Simulation summary

When As substituting for Se in WSSe (space group P-6m2) (1 in 8) is calculated with r2SCAN+D3(BJ), the ΔE_sub is 1.72 eV.